DFT results

Formula  Case  Theory  Remark  Result
hydroxylated α-cristobalite SiO₂(101) (single silanols, 4.9 OH/nm²)  band of the symmetric C-H stretch of CH3 bonded to N (6 modes per cell) at the reacting site after the step Ge-O-H* + Hf(NMe2)4 → Ge-O-Hf(NMe2)3* + HNMe2 (earlier: GeCl4 binds at O-H and loses Cl as HCl, then H2O replaces the grafted group's Cl with OH, releasing HCl (three times)), 1.6 nm² cell  r2SCAN+rVV10  such values missed their lab check in r2SCAN+rVV10; the product may have lower forms  harmonic wavenumber of the band's lowest mode 2931 cm-1; harmonic wavenumber of the band's highest mode 2946 cm-1
bare Rh(111)  band of the skeletal bend at C bonded to Ni and O (mixed with the skeletal bend at Ni bonded to three C and three Rh; 2 modes per cell) at the reacting site after the step Ni(CO)4 → Ni(CO)3* + CO*, 1.0 nm² cell  r2SCAN+rVV10  such values missed their lab check in r2SCAN+rVV10; the product may have lower forms  harmonic wavenumber of the band's lowest mode 398 cm-1; harmonic wavenumber of the band's highest mode 414 cm-1
Mo(110) with no preadsorbed species  band of the antisymmetric W-F stretch of F bonded to Mo and W (2 modes per cell) at the reacting site before the step WF5* → WF4* + F* (earlier: WF6 dissociates at its bond to F), 1.1 nm² cell  r2SCAN+rVV10  such values missed their lab check in r2SCAN+rVV10  harmonic wavenumber of the band's lowest mode 503 cm-1; harmonic wavenumber of the band's highest mode 523 cm-1
otherwise H-covered Si(110)  band of the antisymmetric deformation of SiH3 bonded to Si (mixed with the antisymmetric deformation of SiH3 bonded to Ge; 2 modes per cell) at the reacting site after the step Si2H6(g) → SiH3* + SiH3* (at two bonded surface atoms (bare Si and bare Ge)), 1.3 nm² cell  r2SCAN+rVV10  the product may have lower forms  harmonic wavenumber of the band's lowest mode 928 cm-1; harmonic wavenumber of the band's highest mode 946 cm-1
AlN(10-10), with one NH2 on each top Al and one H on each top N  band of the Al-N stretch of NH2 bonded to Al and Hf (2 modes per cell) at the reacting site after the step N-H* + N-Hf(NH2)3* → (N)2Hf(NH2)2* + NH3 (earlier: HfCl4 binds at N-H and loses Cl as HCl, then NH3 replaces the grafted group's Cl with NH2, releasing HCl (three times)), 0.9 nm² cell  r2SCAN+rVV10  the product may have lower forms  harmonic wavenumber of the band's lowest mode 627 cm-1; harmonic wavenumber of the band's highest mode 661 cm-1
bare amorphous InGaZnO₄  band of the antisymmetric C-H stretch of CH3 bonded to Ga (2 modes per cell) at the reacting site before the step AlMe2* → AlMe* + Me* (earlier: AlMe3 monomer dissociates at its bond to Me), 1.2 nm² cell  r2SCAN+rVV10  such values missed their lab check in r2SCAN+rVV10; one small patch, and a learned potential made the glass  harmonic wavenumber of the band's lowest mode 3113 cm-1; harmonic wavenumber of the band's highest mode 3131 cm-1
bare β-Ga2O3(010)  band of the rock of CH3 bonded to Si (the highest in wavenumber of 3 such; 3 modes per cell) at the reacting site after the step SiMe3(NMe2) → SiMe3* + NMe2*, 1.4 nm² cell  r2SCAN+rVV10  such values missed their lab check in r2SCAN+rVV10; the product may have lower forms  harmonic wavenumber of the band's lowest mode 840 cm-1; harmonic wavenumber of the band's highest mode 858 cm-1
β-Si₃N₄(0001) (NH₂: 6.0 nm⁻², NH: 6.0 nm⁻²)  band of the Si-N stretch of NH2 bonded to Si (mixed with the motion of the slab's own bonds; 5 modes per cell) at the reacting site before the step Mo(CO)6 → Mo(CO)5* + CO, 1.5 nm² cell  r2SCAN+rVV10  such values missed their lab check in r2SCAN+rVV10  harmonic wavenumber of the band's lowest mode 825 cm-1; harmonic wavenumber of the band's highest mode 848 cm-1; harmonic wavenumber (as seen by a field normal to the surface) 847 cm-1; harmonic wavenumber (as seen by a field parallel to the surface) 833 cm-1
hydroxylated monoclinic HfO2(-111), with 2.3 terminal OH and 2.3 bridging OH per nm²  band of the antisymmetric Mo-O stretch of O bonded to Hf and Mo (the higher in wavenumber of 2 such; 2 modes per cell) at the reacting site after the step O-H* + O-MoO2Cl* → (O)2MoO2* + HCl (earlier: MoO2Cl2 binds at O-H and loses Cl as HCl), 1.3 nm² cell  r2SCAN+rVV10  such values missed their lab check in r2SCAN+rVV10; other bonds also changed, which the equation doesn't show; the product may have lower forms  harmonic wavenumber of the band's lowest mode 773 cm-1; harmonic wavenumber of the band's highest mode 786 cm-1
Ir(111) with no preadsorbed species  band of the bend of CH bonded to two C and Co (mixed with the C-C stretch of CH bonded to two C and Co; the highest in wavenumber of 6 such; 2 modes per cell) at the reacting site after the step CoCp(CO)2 → Co(C5H5)(CO)* + CO*, 1.0 nm² cell  r2SCAN+rVV10  such values missed their lab check in r2SCAN+rVV10; the product may have lower forms  harmonic wavenumber of the band's lowest mode 1438 cm-1; harmonic wavenumber of the band's highest mode 1444 cm-1
pristine Ge(100) in the p(2×2) asymmetric-dimer structure  band of the torsion of CH3 bonded to N (mixed with the skeletal bend at Hf bonded to two Ge and three N; 4 modes per cell) at the reacting site after the step Hf(NMe2)4 → Hf(NMe2)3* + NMe2*, 1.3 nm² cell  r2SCAN+rVV10  the product may have lower forms  harmonic wavenumber of the band's lowest mode 303 cm-1; harmonic wavenumber of the band's highest mode 340 cm-1
hydroxylated (0001) face of α-Al₂O₃ with 5.1 singly coordinated and 5.1 multiply coordinated OH groups per nm²  band of the bend of OH bonded to three Al (mixed with the antisymmetric Al-O stretch of OH bonded to three Al; the lower in wavenumber of 2 such; 7 modes per cell), 1.4 nm² cell  r2SCAN+rVV10  such values missed their lab check in r2SCAN+rVV10  harmonic wavenumber of the band's lowest mode 695 cm-1; harmonic wavenumber of the band's highest mode 744 cm-1